| Compound | Symmetry | Functional | Phonon energy at which the cumulative resistivity at 77 K reaches 50% of its total [meV] |
|---|---|---|---|
| LuAu4 | I4/m | PBEsol + SOC | 8.9 |
| CsCl-type YIn | - | r2SCAN | 7.3 |
| YNiAl4Ge2 | R-3m | r2SCAN | 20 |
| BaIrIn2 | Cmcm | PBEsol + SOC | 8.2 |
| LaZn<sub>4</sub> | Cmcm | r2SCAN | 9.5 |
| AlB2-type BaGa<sub>2</sub> | - | r2SCAN | 9.6 |
| Pt<sub>5</sub>TlSi | P4/mmm | PBEsol + SOC | 8.7 |
| C14 CeOs<sub>2</sub> | - | PBEsol + SOC | 9.3 |
| Ta<sub>8</sub>W | I4/mmm | PBEsol + SOC | 13 |
| ScNi4As2 | P42/mnm | r2SCAN | 15 |
| LaPt | Cmcm | PBEsol + SOC | 8.4 |
| VW<sub>2</sub>Mo | F-43m | PBEsol + SOC | 21 |
| ZrTiTe<sub>4</sub> | P2/m | PBEsol + SOC | 14 |
| Er4Rh7Sb6 | Im-3m | r2SCAN | 12 |
| Os | P63/mmc | PBEsol + SOC | 19 |
| Pd<sub>4</sub>Au<sub>3</sub>In | I4/mmm | PBEsol + SOC | 11 |